Simulation summary

MnFe2Co (Imm2), (010) surface, 4.0 Å film / r²SCAN (remark: doubtful: it includes the strain energy of another functional's geometry) / surface energy: 2.20 J m-2